Simulation summary

crystal, space group, theory, incompressibility [GPa]
MgTi2CN2, P-3m1, r2SCAN, 230
DyPt2Ga3, P6/mmm, r2SCAN, 143
AlNaSe2, I-42d, r2SCAN, 32
TlSeCl, P2, r2SCAN+rVV10, 18